## trigonal InBN2 (P3m1)
rev-vdW-DF2 results
remark: doubtful: the result may have an error that comes from the set-up or the analysis
average distance from the In site to its first coordination shell: 2.250 Å